Simulation summary

formula & space group & case & functional & remark & formation energy with Fermi level at valence band top (charge -4) [eV] \\
\hline
ZrSiO4 & I41/amd & Ir on Si's site, in the growth that favours it most, with chemical potentials relative to the elements of -0.66 eV for Ir and -7.11 eV for Si & r2SCAN with HSE06 band edges & not converged with the cell's size; an unsure finite-size correction; not checked against measurements & 22.29 \\